{"compound": "GePd2Zr", "space_group": "P63/mmc, hexagonal", "method": "r2SCAN", "net magnetic moment μ [μB/atom]": 0.00}
{"compound": "(210) GaMgO4V surface", "space_group": "P4122, tetragonal", "method": "r2SCAN+U", "surface energy [J/m²]": 1.68}
{"compound": "Cu2BeSnTe4", "space_group": "I-42m", "system": "(110) surface", "method": "r2SCAN+rVV10", "surface energy [J/m²]": 0.53}
{"compound": "BiLa2Te", "space_group": "I41/amd, tetragonal", "method": "r2SCAN+rVV10", "mean atomic volume [Å3/atom]": 35.0}
{"compound": "MgBeSe2", "space_group": "Pna21", "system": "(010) surface", "method": "r2SCAN", "surface energy [J/m²]": 0.44}
{"compound": "Co2MnSn", "space_group": "Fm-3m, cubic", "system": "F in an interstitial position", "method": "r2SCAN", "volume occupied by a single inserted F atom [Å3]": 16.5, "net spin moment change of the simulation cell after inserting one fluorine atom [Bohr magnetons]": 0.98}
{"compound": "PbPd5Si", "space_group": "P4/mmm, tetragonal", "method": "r2SCAN", "D_calc [g cm⁻³]": 11.27, "decomposition energy (negative if stable) [meV per atom]": -22, "atomisation energy per atom [eV/atom]": 4.50, "electronic DOS g(EF) [per eV per atom]": 0.15}
{"compound": "Ba6Pd", "space_group": "Pnma, orthorhombic", "method": "r2SCAN", "E_form [eV/atom]": -0.22}